* tetragonal Sr₂Cu₂BiSb (No. 115): HSE06 (remark: without LO-TO splitting) ω_max(Γ) 152 cm^-1